Calculated properties

tetragonal YZnAsO [#129] was studied in Boltzmann equation in the hybrid HSE06, where its wave-like tunneling fraction of κ_L at 300 K from the Boltzmann transport equation with HSE06 equals 3.04 %, its lattice thermal conductivity anisotropy ratio κ_max/κ_min at 300 K (BTE, HSE06) equals 2.26, its min. principal κ_L (300 K, BTE, HSE06) equals 2.89 W/(m·K), its average phonon linewidth as a percentage of frequency at 300 K from a BTE calculation at the HSE06 level equals 2.33 % and its orientation-averaged phonon thermal conductivity at 300 K calculated with the HSE06 hybrid functional equals 5.32 W/(m·K).
SrGa2B2O7 [Cmcm] (gap: G0W0, wavelength: 193, period: 100, width: 30, height: 150) was studied in Meep, on r2SCAN with the gap of G0W0@r2SCAN, where its wire-grid polarizer extinction ratio at 193 nm equals 0.0 dB and its transmission of the wire grid at 193 nm equals 96 %.
monoclinic AgAuS2 [#12] was studied in r2SCAN meta-GGA, where its density ρ equals 7.26 g/cc, its formation energy ΔE_cp relative to the most competing phases equals -3 meV per atom and its atomisation energy per atom equals 3.17 eV per atom.
Within r2SCAN meta-GGA, tetragonal Sr2ZnMoO6 [#87] is found to have a density ρ of 5.79 g/cc, a formation energy ΔE_cp relative to the most competing phases of 3 meV per atom and an atomisation energy per atom of 5.37 eV per atom.
monoclinic Hf2TiN2 [#12] was studied in isotropic Eliashberg theory in r2SCAN, where its T_c (isotropic Migdal–Eliashberg) equals 0.8 K.
cubic Na6CdCl8 [#225] was studied in r2SCAN meta-GGA, where its net spin moment equals 0.00 μB per atom.
Within r2SCAN+rVV10, stannite Ag2CdGeSe4 [I-42m] is found to have a volume per atom of 26.0 Å^3/atom.
monoclinic Bi3InTe6 [#8] (temperature: 300) was studied in Boltzmann equation in r2SCAN+rVV10, where its isotropic average of the lattice thermal conductivity tensor at 300 K (Boltzmann transport, r2SCAN meta-GGA) equals 0.78 W/(m·K), its r2SCAN+vdW average phonon linewidth-to-frequency ratio at 300 K equals 4.5 % and its relative coherence contribution to the lattice thermal conductivity at 300 K (BTE, r2SCAN) equals 17.76 %.
the monoclinic Fe5C2 (1 1 -1) surface [#15] was studied in r2SCAN meta-GGA, where its surface formation energy equals 2.10 J m-2.
Within r2SCAN meta-GGA, CaAuIn [Pnma] is found to have a heat of formation of -0.77 eV per atom.
hexagonal Re3Rh [#194] was studied in r2SCAN meta-GGA, where its bulk elastic modulus equals 355 GPa.
LiNbO3-type ZnSnO3 [R3c] was studied in HSE06 hybrid DFT, where its net spin moment equals 0.00 μB per atom.
Within r2SCAN meta-GGA, trigonal Ca6N3I2Br [#164] is found to have a density ρ of 3.88 g/cc, a formation energy ΔE_cp relative to the most competing phases of 4 meV per atom and an atomisation energy per atom of 4.02 eV per atom.
Ca2TeI2 [R-3m] was studied in HSE06+D3, where its theoretical smallest direct gap equals 4.16 eV, its density ρ equals 4.38 g/cc and its formation energy ΔE_cp relative to the most competing phases equals 4 meV per atom.
Within r2SCAN meta-GGA, RaMg2(AsO4)2 [R-3] is found to have a bulk elastic modulus of 66 GPa.
Within r2SCAN meta-GGA, cubic PbCd6O8 [#225] is found to have a density ρ of 8.02 g/cc, a formation energy ΔE_cp relative to the most competing phases of 27 meV per atom and an atomisation energy per atom of 3.32 eV per atom.
Within r2SCAN meta-GGA, orthorhombic Sr3Ni4As4 [#71] is found to have a heat of formation of -0.79 eV per atom.
Within Boltzmann equation in r2SCAN, monoclinic Gd5Ru2O12 [#12] (remark: without scattering by spins) is found to have a ratio of κ_L in the most conductive direction to that in the least conductive at 300 K (Boltzmann transport, r²SCAN) of 1.42, a lowest directional κ_L at 300 K (r2SCAN, phonon BTE) of 8.10 W/(m·K) and an average κ_L (r2SCAN, 300 K) of 9.52 W/(m·K).
tetragonal LaCdSbO [#129] was studied in r2SCAN meta-GGA, where its net spin moment equals 0.00 μB per atom.
Within r2SCAN meta-GGA, tetragonal AgCuZnSiTe4 [#82] is found to have a heat of formation of -0.23 eV per atom.
Within r2SCAN, from the elastic constants, tetragonal ScCu2 [#139] is found to have a v_L (polycrystal) of 5.18 km s⁻¹, a S-wave velocity V_S of the polycrystalline aggregate of 2.68 km s⁻¹ and a Θ_D (elastic) of 356 K.
Within r2SCAN meta-GGA, orthorhombic SrZn2O3 [#31] (temperature: 300) is found to have a c-axis phonon thermal conductivity κ_ph at T = 300 K (Boltzmann transport equation, r²SCAN meta-GGA) of 5.58 W/(m·K).
the orthorhombic Cs2Te3 (1 1 0) surface [#36] was studied in r2SCAN meta-GGA, where its surface formation energy equals 0.15 J m-2.
Hf3BN2 [Cmcm] was studied in r2SCAN with the coupling to phonons, where its linear specific heat coefficient at the r2SCAN level equals 6.00 mJ/(mol K²).